Simulation summary

Q: What does r2SCAN with semicore states give for an In atom (bonded to 5 O at 2.08 to 2.24 Å) in amorphous In-Zn oxide (In:Zn = 1:5) (defect-free, quenched sample 5) (remark: such values missed their lab check, which had only other elements; a learned potential made the glass)?
A: The quadrupole coupling C_Q of ¹¹⁵In is -197 MHz.

Q: What does LAK on r2SCAN geometries give for an In atom (bonded to 6 O; 3.26 Å from the defect) at interstitial H (charge +1; as a hydroxyl; nearest metals In at 2.6 Å, In at 2.6 Å, Zn at 2.7 Å, In at 2.8 Å and In at 3.3 Å) in amorphous 10:1:1 indium-gallium-zinc oxide (remark: such values missed their lab check, which had only other elements; a learned potential made the glass)?
A: The quadrupole coupling C_Q of ¹¹⁵In is -218 MHz.

Q: What does DFT-r2SCAN give for an In atom (bonded to 6 O; 2.59 Å from the defect) at an O vacancy holding two H (charge +2; as one H on metal and a hydroxyl; the missing O was bonded to 2 In and 1 Ga; nearest metals Ga at 1.8 Å, In at 2.3 Å, In at 2.4 Å, Zn at 3.4 Å and Zn at 3.7 Å) in amorphous 5:1:6 indium-gallium-zinc oxide (remark: such values missed their lab check, which had only other elements; a learned potential made the glass)?
A: The quadrupole coupling C_Q of ¹¹⁵In is -172 MHz and the field-gradient asymmetry η is 0.60.

Task: estimate the DFT-r2SCAN result for an In atom (bonded to 5 O; to 6 O without the defect; 3.92 Å from the defect) at an O vacancy holding one H (charge -1; as H on metal; the missing O was bonded to 4 In; nearest metals In at 1.9 Å, In at 2.0 Å, In at 2.3 Å, In at 2.9 Å and Zn at 3.7 Å) in amorphous In-Zn-O with In:Zn = 5:1 (remark: such values missed their lab check, which had only other elements; a learned potential made the glass; it may ionize in a larger cell; metals trap two of the electrons, and in HSE06 such forms are almost never as stable as charge +1).
Answer: quadrupole coupling C_Q of ¹¹⁵In -286 MHz and field-gradient asymmetry η 0.84

Task: estimate the LAK on r2SCAN geometries result for an In atom (bonded to 5 O at 2.05 to 2.24 Å) in amorphous In-Ga-O with In:Ga = 1:2 (defect-free, quenched sample 6) (remark: such values missed their lab check, which had only other elements; a learned potential made the glass).
Answer: quadrupole coupling C_Q of ¹¹⁵In -279 MHz

Q: What does LAK on r2SCAN geometries give for an In atom (bonded to 5 O at 2.03 to 2.33 Å) in amorphous 5:1:3 indium-gallium-zinc oxide (defect-free, quenched sample 5) (remark: such values missed their lab check, which had only other elements; a learned potential made the glass)?
A: The quadrupole coupling C_Q of ¹¹⁵In is 244 MHz.

Q: What does DFT-r2SCAN give for an In atom (bonded to 5 O; to 6 O without the defect; 2.67 Å from the defect) at an O vacancy (charge +2; the missing O was bonded to 3 In and 1 Ga; nearest metals Ga at 2.0 Å, In at 2.3 Å, In at 2.7 Å, In at 2.8 Å and In at 3.1 Å) in amorphous In-Ga oxide (In:Ga = 3:1) (remark: such values missed their lab check, which had only other elements; a learned potential made the glass)?
A: The quadrupole coupling C_Q of ¹¹⁵In is 317 MHz and the field-gradient asymmetry η is 0.58.

Task: estimate the LAK on r2SCAN geometries result for an In atom (bonded to 5 O; 2.54 Å from the defect) at interstitial H (charge +1; as a hydroxyl; nearest metals In at 2.5 Å, In at 2.6 Å, Zn at 2.7 Å, In at 2.8 Å and Zn at 2.9 Å) in amorphous In-Zn-O with In:Zn = 2:1 (remark: such values missed their lab check, which had only other elements; a learned potential made the glass).
Answer: quadrupole coupling C_Q of ¹¹⁵In -49 MHz

Task: estimate the HSE06 on r2SCAN geometries result for an In atom (bonded to 5 O; to 6 O without the defect; 2.51 Å from the defect) at an O vacancy (charge +2; the missing O was bonded to 2 In and 1 Ga; nearest metals In at 1.7 Å, Ga at 2.1 Å, In at 2.5 Å, Ga at 2.8 Å and Zn at 3.0 Å) in amorphous 2:3:1 indium-gallium-zinc oxide (remark: such values missed their lab check, which had only other elements; a learned potential made the glass; includes a lasting rearrangement of the glass).
Answer: quadrupole coupling C_Q of ¹¹⁵In 346 MHz

Q: What does DFT-r2SCAN give for an In atom (bonded to 5 O; to 6 O without the defect; 2.40 Å from the defect) at an O vacancy holding one H (charge +1; as H on metal; the missing O was bonded to 2 In and 1 Ga; nearest metals Ga at 1.9 Å, In at 2.1 Å, In at 2.4 Å, Ga at 3.0 Å and In at 3.1 Å) in amorphous In-Ga oxide (In:Ga = 2:1) (remark: such values missed their lab check, which had only other elements; a learned potential made the glass)?
A: The quadrupole coupling C_Q of ¹¹⁵In is -209 MHz and the field-gradient asymmetry η is 0.73.

Task: estimate the HSE06 on r2SCAN geometries result for an In atom (bonded to 6 O; to 5 O without the defect; 2.77 Å from the defect) at interstitial H (charge +1; as a hydroxyl; nearest metals In at 2.7 Å, In at 2.8 Å, In at 3.0 Å, Ga at 3.2 Å and Ga at 3.3 Å) in low-density amorphous InGaZnO4 (5.53 g/cm³) (remark: such values missed their lab check, which had only other elements; a learned potential made the glass; includes a lasting rearrangement of the glass).
Answer: quadrupole coupling C_Q of ¹¹⁵In -204 MHz

Q: What does HSE06 on r2SCAN geometries give for an In atom (neighbours O at 2.10, 2.20, 2.23, 2.24 and 2.25 Å; H at 1.96 Å; nearest metal Zn at 3.08 Å; 1.96 Å from the defect) at an O vacancy with one H 4.4 Å away (charge -1; as H on metal; the missing O was bonded to 3 In; the metals nearest to the vacant site are In at 1.5 Å, In at 2.2 Å, Ga at 2.5 Å, In at 2.7 Å and In at 3.5 Å) in amorphous 3:1:2 indium-gallium-zinc oxide (remark: such values missed their lab check, which had only other elements; a learned potential made the glass; it may ionize in a larger cell; metals trap two of the electrons, and in HSE06 such forms are almost never as stable as charge +1; includes a lasting rearrangement of the glass)?
A: The quadrupole coupling C_Q of ¹¹⁵In is -167 MHz and the field-gradient asymmetry η is 0.37.

Task: estimate the LAK on r2SCAN geometries result for an In atom (bonded to 6 O at 2.15 to 2.41 Å) in amorphous 2:1:2 indium-gallium-zinc oxide (defect-free, quenched sample 7) (remark: such values missed their lab check, which had only other elements; a learned potential made the glass; the sign means little, as η is near 1).
Answer: quadrupole coupling C_Q of ¹¹⁵In 149 MHz

Task: estimate the LAK on r2SCAN geometries result for an In atom (neighbours O at 2.11, 2.16, 2.17, 2.17 and 2.30 Å; H at 1.82 Å; nearest metal Zn at 3.16 Å; 1.82 Å from the defect) at interstitial H (charge -1; as H on metal; nearest metals In at 1.8 Å, Zn at 1.9 Å, Zn at 2.5 Å, Zn at 3.0 Å and Zn at 3.0 Å) in amorphous 1:3:6 indium-gallium-zinc oxide (remark: such values missed their lab check, which had only other elements; a learned potential made the glass; usually not the lowest form at this charge).
Answer: quadrupole coupling C_Q of ¹¹⁵In -221 MHz and field-gradient asymmetry η 0.55

Task: estimate the LAK on r2SCAN geometries result for an In atom (bonded to 4 O at 2.04 to 2.12 Å) (the lower in coupling of 2 such) in amorphous In2O3 (a-In2O3) (defect-free, quenched sample 7) (remark: such values missed their lab check, which had only other elements; a learned potential made the glass).
Answer: quadrupole coupling C_Q of ¹¹⁵In 157 MHz

Q: What does DFT-r2SCAN give for an In atom (bonded to 5 O; 3.64 Å from the defect) at interstitial H (charge -1; as H on metal; nearest metals Ga at 1.7 Å, Ga at 1.9 Å, Ga at 2.8 Å, Ga at 2.9 Å and In at 3.3 Å) in amorphous In-Ga-Zn oxide (In:Ga:Zn = 3:2:1) (remark: such values missed their lab check, which had only other elements; a learned potential made the glass; usually not the lowest form at this charge)?
A: The quadrupole coupling C_Q of ¹¹⁵In is -345 MHz and the field-gradient asymmetry η is 0.17.